{"formula": "NiNb", "sg": "P4/mmm, tetragonal", "xc": "DFT (PBEsol)", "elastic constant C13 [GPa]": 162.3, "elastic constant C33 [GPa]": 320.8, "elastic constant C44 [GPa]": 115.2, "Poisson's ratio (Hill average)": 0.380, "longitudinal speed of sound in a polycrystal [km/s]": 5.571, "transverse speed of sound in a polycrystal [km/s]": 2.451}
{"formula": "In3AuP2Te2", "sg": "P-4m2, tetragonal", "xc": "HISS+SOC", "electron effective mass [electron masses]": 0.05}
{"formula": "zinc blende gallium antimonide", "xc": "PET-OMAD-S (machine-learned potential)", "Vickers hardness (empirical estimate) [GPa]": 3.937, "longitudinal speed of sound in a polycrystal [km/s]": 3.852, "transverse speed of sound in a polycrystal [km/s]": 2.162, "elastic Debye temperature [K]": 234.5, "experiment": "Knoop hardness 448 kgf/mm², or 4.39 GPa (zincblende, 300 K), longitudinal speed of sound 4.26 km/s (298 K), transverse speed of sound 2.52 km/s, Debye temperature 265 K (bulk value)"}
{"formula": "MgZn7Si4", "sg": "P-43m", "xc": "HSE06 hybrid DFT", "theoretical band gap [eV]": 0.00}
{"formula": "Al2CuTi", "sg": "P4mm, tetragonal", "xc": "HSE06 hybrid DFT", "remark": "doubtful: it includes the strain energy of another functional's geometry", "formation energy [eV per atom]": -0.19}
{"formula": "Ag4SiGeSe2S4", "sg": "Cm, monoclinic", "xc": "vdW-DF3-opt1", "remark": "doubtful: it includes the strain energy of another functional's geometry", "energy of mixing from Ag4SiGeSe6 and Ag4SiGeS6 in the Cm structure [meV/atom]": -13.29}
{"formula": "Zn2Ag2Sr", "sg": "I4/mmm, tetragonal", "xc": "SevenNet-l3i5 (machine-learned potential)", "remark": "doubtful: it relaxed to a cell whose proportions differ from the given one's by over 8%", "shear modulus (Hill average) [GPa]": 12.72, "Young's modulus (Hill average) [GPa]": 35.39, "elastic constant C11 [GPa]": 63.48, "elastic constant C12 [GPa]": 42.60, "elastic constant C13 [GPa]": 53.30, "elastic constant C33 [GPa]": 75.03}
{"formula": "YInP2O8", "sg": "I-4m2", "xc": "r2SCAN meta-GGA", "bulk modulus [GPa]": 153}
{"formula": "ZrMg3", "sg": "P4/mmm, tetragonal", "xc": "r²SCAN-L", "volume [Å³ per atom]": 21.7}
{"formula": "Pb3SnSTeSe2", "sg": "Pmm2, orthorhombic", "case": "-1% [100] uniaxial strain", "xc": "DFT (PBEsol)", "remark": "without LO-TO splitting", "highest zone-center phonon [cm⁻¹]": 181}
{"formula": "Al6Ru3Ti2Hf", "sg": "Imm2, orthorhombic", "xc": "DFT (PBEsol)", "density [g/cm³]": 7.001, "mean distance to the nearest neighbour [Å]": 2.629, "lattice constant a [Å]": 4.342, "lattice constant b [Å]": 13.02, "lattice constant c [Å]": 6.203, "mean distance from Ti to its 8 nearest neighbours [Å]": 2.635}
{"formula": "Ca4N2ClI", "sg": "P-6m2, hexagonal", "case": "at 4 gigapascals", "xc": "HSE06 hybrid DFT", "theoretical band gap [eV]": 3.34}
{"formula": "TiHfSi", "sg": "P-62m, hexagonal", "xc": "PET-OMat-S (machine-learned potential)", "formation energy [eV per atom]": -0.72}
{"formula": "Pd2SrSiSb", "sg": "I4mm, tetragonal", "xc": "HSE12", "remark": "without LO-TO splitting", "highest zone-center phonon [cm⁻¹]": 270}
{"formula": "KHI2", "sg": "I4/mcm, tetragonal", "case": "-1.5% (001) biaxial strain", "xc": "HSE06 hybrid DFT", "theoretical band gap [eV]": 4.70}
{"formula": "Mg2SrP2O8", "sg": "R-3, rhombohedral", "case": "in the BaMg2P2O8 lattice", "xc": "r²SCAN+D4", "static dielectric constant": 19.7}